hexagonal BFe (space group P-6m2), +1.5% uniaxial strain along [1-100], other dimensions held / HSE06 / theoretical band gap: 0.00 eV [measured: unstrained BFe (Pnma): band gap = 0 eV (a metal, no gap)]
Ag3AlGa2S6 (space group P31c), +1.6% uniaxial strain along [11-20] / r2SCAN / hole mass (harmonic mean over directions): 0.654 m_e / energy relative to the unstrained cell: 0.854 meV/atom / uniaxial stress, positive in tension: 0.866 GPa
cubic Ni4RhTa (space group F-43m) / HSE06 / bulk modulus: 257 GPa
tetragonal Cs2F4Ni (space group I4/mmm) / PBEsol / bulk modulus: 35 GPa
cubic BaKP (space group F-43m) / CAM-B3LYP / bulk modulus: 27 GPa
tetragonal AlCo2Cu (space group P4/mmm) / r2SCAN (remark: doubtful) / lowest optical phonon at the zone centre (negative if imaginary): 64.20 cm⁻¹
rhombohedral CdN2Si (space group R-3m), on the lattice of CdCN2 / PBEsol / theoretical band gap: 0.00 eV
monoclinic Co4Sb3SnZr8 (space group Cm) / HSE06 / theoretical band gap: 0.00 eV
trigonal Mo3S6Te2Ti (space group P3m1), on the lattice of ZrMo3S6Te2 / optB86b-vdW / theoretical band gap: 0.00 eV
tetragonal Mg4Ti5 (space group I4/mmm) / PBEsol / density of states within about 0.2 eV of the Fermi level: 0.975 states/eV per atom / spin polarisation near the Fermi level: -6.84 % / largest spin moment on one atom: 0.411 μB
triclinic Cl10Ge4H6Si4 (space group P-1) / rVV10 (remark: doubtful) / hole mass (harmonic mean over directions): 1.500 m_e
rhombohedral C5Si4V (space group R3m), on the lattice of HfSi4C5 / LAK / net moment: 0.10 μB per atom
Ag5HCl4 (space group I4/mmm) / r2SCAN (remark: without LO-TO splitting) / top optical phonon: 1641 cm⁻¹
CaPt2ZnSn (space group P4/nmm) / PBEsol / theoretical band gap: 0.00 eV
rhombohedral La2MgO6Pb (space group R-3) / r2SCAN / onset of strong absorption (10 per μm): 3.696 eV / reflectance at 589 nm: 14.75 % / refractive index at 589 nm: 2.247 / extinction coefficient at 589 nm: 0.000 / refractive index at 193 nm: 2.426 / extinction coefficient at 193 nm: 0.829
MoRh3Co2 (space group P-6m2) / PET-OMat-S (machine-learned potential) / elastic constant C44: 97.03 GPa / Poisson's ratio (Hill average): 0.274 / longitudinal speed of sound in a polycrystal: 5.545 km/s / transverse speed of sound in a polycrystal: 3.094 km/s / elastic Debye temperature: 430.9 K
tetragonal BiTe4Tl3 (space group I4/mmm) / HSE06 (remark: doubtful: it includes the strain energy of another functional's geometry) / energy of formation: -0.23 eV per atom
CsCuAs (space group C2/m), -1.5% biaxial strain in the (100) plane, other dimensions held / r2SCAN (remark: doubtful: the k-mesh, or the interpolation on it, may be too coarse) / mean distance to the nearest neighbour: 2.712 Å / shortest distance from Cu to its first shell of neighbours: 2.305 Å / longest distance from Cu to its first shell of neighbours: 2.488 Å
monoclinic Co2Mn2NiPdPt2 (space group C2/m) / PET-OMat-S (machine-learned potential) / shear modulus (Hill average): 96.81 GPa / Young's modulus (Hill average): 232.0 GPa / Poisson's ratio (Hill average): 0.198 / longitudinal speed of sound in a polycrystal: 4.569 km/s / transverse speed of sound in a polycrystal: 2.803 km/s / elastic Debye temperature: 389.8 K
trigonal Co2Pt (space group P-3m1) / PBEsol / density of states within about 0.2 eV of the Fermi level: 0.845 states/eV per atom / mean Fermi velocity: 4.005 10⁵ m/s / spin polarisation near the Fermi level: -58.86 % / shear modulus (Hill average): 120.3 GPa / Young's modulus (Hill average): 311.0 GPa / elastic constant C11: 462.3 GPa
monoclinic AgNi2S4 (space group P2/m), -2.4% biaxial strain in the (001) plane / PET-OMat-S (machine-learned potential) / volume: 16.9 Å³ per atom
tetragonal BGa2Hf6 (space group P4/mmm) / MACE-MPA-0 (machine-learned potential) (remark: without LO-TO splitting) / top optical phonon: 491 cm⁻¹
orthorhombic GeNi2Si (space group Pmc21), +0.8% uniaxial strain along [100] / PBEsol (remark: doubtful: the k-mesh, or the interpolation on it, may be too coarse) / density of states within about 0.2 eV of the Fermi level: 0.272 states/eV per atom
hexagonal PdSbSr (space group P63/mmc) / PBEsol+SOC / density of states within about 0.2 eV of the Fermi level: 0.887 states/eV per atom
orthorhombic Hg2S4TeZn3 (space group Imm2), -1.6% biaxial strain in the (001) plane / PET-MAD-S 1.6 (machine-learned potential) / energy relative to the unstrained cell: 2.289 meV/atom / mean in-plane stress, positive in tension: -0.991 GPa
monoclinic FeLiO3Zn (space group C2) / rigid-ion Morse (force field) / volume: 8.6 Å³ per atom
rhombohedral AsCZr6 (space group R-3) / r2SCAN / bulk modulus: 109 GPa
rhombohedral CoNiPt2Sc4 (space group R-3m), at 8 GPa / PET-OMAD-S (machine-learned potential) / volume: 15.3 Å³ per atom
monoclinic Cd2CuInSe4 (space group Cm) / vdW-DF-C09 / volume: 26.6 Å³ per atom
CsSn2Br5 (space group I4/mcm), -1.5% uniaxial strain along [110] / PBEsol (remark: doubtful) / mean electron mass: 0.40 electron masses
BaLa2CuS5 (space group I4/mcm) / PET-OMat-S (machine-learned potential) / shear modulus (Hill average): 26.42 GPa / Young's modulus (Hill average): 68.79 GPa / elastic constant C11: 90.86 GPa / elastic constant C12: 47.11 GPa / elastic constant C13: 37.72 GPa / elastic constant C33: 94.07 GPa
LaBi2O4Cl (space group P4/mmm), +0.5% biaxial strain in the (001) plane / PBEsol / mean electron mass: 0.27 electron masses